Computed values

- Au2O3 (space group Fdd2), (101) surface, ending in AuO over O, from the bulk band edges: DFT-HSE06 electron affinity 4.56 eV
- hexagonal Ba12Cl5F19 (space group P-62m), (11-20) facet, top layer Cl2F, then 2 F, from the bulk band edges: DFT-HSE06 electron affinity 0.69 eV
- orthorhombic B4WY (space group Pbam), (100) facet, top layer B (out of YWB), then B, YW (out of YWB), B, B, B, B, YWB, B, B, YWB and B, from the bulk band edges: DFT-HSE06 electron affinity 4.12 eV
- BaSn2S4 (space group Pnma), (100) surface, ending in Ba over 2 S, from the bulk band edges: r2SCAN+rVV10 electron affinity 2.73 eV
- hexagonal MoSi2, (10-10) facet, top layer Mo, then 2 Si, from the bulk band edges: DFT-HSE06 electron affinity 2.98 eV
- rhombohedral F6MgSn (space group R-3), (01-12) facet, top layer half a layer of F, then 2 F and MgSn, from the bulk band edges: DFT-r2SCAN electron affinity 5.07 eV
- AgCuS (space group Pnma), (001) surface, ending in Cu over Ag, from the bulk band edges: DFT-HSE06 electron affinity 4.11 eV
- monoclinic MgMo2O7 (space group P2_1/c), (001) facet, top layer O, then half a layer of O and Mo, from the bulk band edges: DFT-r2SCAN electron affinity 5.19 eV
- CdI2-type Cl2Ti (space group P-3m1), (11-21) facet, top layer half a layer of Cl, then half a layer of Ti, half a layer of Cl and Cl, from the bulk band edges: DFT-HSE06 electron affinity 2.48 eV
- trigonal Bi2Mg2Sr (space group P-3m1), (10-10) facet, top layer half a layer of Sr, then MgBi, from the bulk band edges: r2SCAN+rVV10 electron affinity 2.00 eV
- orthorhombic Ba2MnS3 (space group Pnma), (101) facet, top layer Ba, then 2 S and BaS, from the bulk band edges: DFT-HSE06 electron affinity 0.88 eV
- monoclinic C10H14N2O8P2Zn2 (space group P2_1/c), (10-2) facet, top layer H, then O, PO (out of CPO), Zn (out of ZnH) and 2 O, from the bulk band edges: r2SCAN+rVV10 electron affinity 4.48 eV
- 15R-SZn (space group R3m), (10-14) facet, top layer Zn, then Zn and S, from the bulk band edges: DFT-r2SCAN electron affinity 3.04 eV; vs experiment: SZn (phase not stated): electron affinity 3.9 eV (300 K)
- monoclinic C12H10MgO5S (space group C2/c), (010) facet, top layer 2 H, then C2H2, from the bulk band edges: DFT-HSE06 electron affinity 1.20 eV
- orthorhombic BeF4Rb2 (space group Pnma), (100) facet, top layer Rb, then F, from the bulk band edges: DFT-HSE06 electron affinity -1.30 eV
- trigonal Mo2S4Se2W (space group P3m1), (0001) facet, top layer S, then W, S and S, from the bulk band edges: DFT-HSE06 electron affinity 4.47 eV
- K2Y4Cu4Se9 (space group C2/m), (001) surface, ending in KCu over Se, from the bulk band edges: DFT-HSE06 electron affinity 3.17 eV
- tetragonal GaInN2 (space group I-42d), (101) facet, top layer half a layer of N, then In, from the bulk band edges: DFT-r2SCAN electron affinity 3.91 eV
- hexagonal CoK6Se4 (space group P6_3mc), (10-10) facet, top layer K, then 2 K, from the bulk band edges: DFT-HSE06 electron affinity 0.63 eV
- triclinic F11OV4 (space group P1), (010) facet, top layer 2 F, then V2F2, from the bulk band edges: DFT-HSE06 electron affinity 5.63 eV
- hexagonal As3Ba5 (space group P6_3/mcm), (10-11) facet, top layer BaAs, then Ba, from the bulk band edges: DFT-HSE06 electron affinity 2.40 eV
- monoclinic P4V (space group C2/c), (010) facet, top layer 2 P, then 2 P and V, from the bulk band edges: DFT-r2SCAN electron affinity 4.58 eV
- half-Heusler PtSnTi, (111) facet, top layer Ti, then Pt, from the bulk band edges: DFT-HSE06 electron affinity 2.92 eV
- monoclinic CdSe3Zn2 (space group Cc), (010) facet, top layer CdZnSe, then Se, from the bulk band edges: DFT-HSE06 electron affinity 4.20 eV